DFT results

* triclinic Al₇O₃(PO₄)₅ in P1, no. 1: r2SCAN magnetization M 0.00 Bohr magnetons per atom